First-principles data

- bare TiN(100), reaction MoCl5 → MoCl4* + Cl* at a full inhibitor layer of 1,2,4-triazole (bound by triazole → C2H2N3* + ½ H2; 5.6 per nm²), 1.78 nm² cell, gas at 10 Pa: transition-state theory on optB88-vdW//r2SCAN+rVV10 (remark: not checked against measurements; its electronic state is in doubt; with estimated vibrations) k_B T² d ln k/dT for the reaction from the adsorbed state at 400 °C 1.93 eV, log10 of the surface reaction rate constant relative to the adsorbed state, k in s⁻¹, T = 400 °C -1.2, log10(k_rev/s⁻¹) at 400 °C 0.7, log10(forward TOF / s⁻¹) at 400 °C, without the back reaction -6.3
- amorphous SiO2 with 4.1×10¹⁴ OH/cm², reaction O-H* + HfCp2Cl2 → O-Hf(C5H5)2Cl* + HCl (HfCp2Cl2 = dichlorobis(cyclopentadienyl)hafnium), 1.45 nm² surface unit cell, gas-phase pressure of 10 Pa: transition-state theory on ωB97M-V//r2SCAN+rVV10 (remark: r2SCAN+rVV10 missed its lab check on sticking probabilities; a lower path may exist; one patch of a glass that a learned potential made; the adsorbed and transition states count from slightly different forms of the surface; the slab has a lower form) k_B T² d ln k/dT for the reaction from the adsorbed state at 250 °C 0.88 eV, log10 of the surface reaction rate constant relative to the adsorbed state, k in s⁻¹, T = 250 °C 2.8
- Cu2O(100) model of the Cu native oxide, with 5.6 bridging OH sites per nm², reaction [C4H9O3P]H* + Hf(NMe2)4 → [C4H9O3P]Hf(NMe2)3* + HNMe2 (Hf(NMe2)4 = tetrakis(dimethylamido)hafnium) at a full inhibitor layer of butylphosphonic acid (bound by BuPO3H2 + OH* → PC4H10O3* + H2O; 5.6 per nm²), 1.43 nm² surface unit cell, gas-phase pressure of 10 Pa: transition-state theory on HSE06-D3(BJ)//r2SCAN+rVV10 (remark: not checked against measurements; from a constrained structure, not a true saddle; with estimated vibrations) k_B T² d ln k/dT for the reaction from the adsorbed state at 250 °C 5.78 eV, log10 of the surface reaction rate constant relative to the adsorbed state, k in s⁻¹, T = 250 °C -45.8, log10 of the reactive sticking probability at 250 °C -60.6
- a-Si3N4 surface bearing 4.3 NH2 groups and 4.3 NH groups per nm², reaction N-H* + Ru(EtCp)(dmpd) → N-Ru(EtCp)* + Hdmpd (Ru(EtCp)(dmpd) = (2,4-dimethylpentadienyl)(ethylcyclopentadienyl)ruthenium) at a full inhibitor layer of acetic acid (bound by AcOH + NH2* → C2H3O2* + NH3; 4.3 per nm²), 1.16 nm² surface unit cell, gas-phase pressure of 10 Pa: transition-state theory on rev-vdW-DF2//r2SCAN+rVV10 (remark: not checked against measurements; from a constrained structure, not a true saddle; its edge-sharing tetrahedra may be unusually reactive; one patch of a glass that a learned potential made; the slab has a lower form; with estimated vibrations) k_B T² d ln k/dT for the reaction from the adsorbed state at 250 °C 3.04 eV, log10 of the surface reaction rate constant relative to the adsorbed state, k in s⁻¹, T = 250 °C -15.0, log10(k_rev/s⁻¹) at 250 °C -0.7, log10 of the reactive sticking probability at 250 °C -26.9